Computed values

Substitutional erbium in cubic diamond (C) (charge state -1) was studied in DFT-r2SCAN, where its isotropic on-site force constant of Er equals 41.1 eV/Å². An erbium-for-carbon substitution in 4H-SiC (4H, C(k) site, q = +2, 1 unpaired e⁻, off-center Er) was studied in DFT-PBEsol (remark: from a small supercell, whose images affect the defect strongly), where its on-site spring constant k_min of erbium in the most compliant direction equals 8.6 eV/Å², its Er self-force constant in the principal direction of intermediate stiffness equals 17.8 eV/Å² and its maximum principal value of the onsite force-constant tensor Φii of the erbium atom equals 37.5 eV/Å².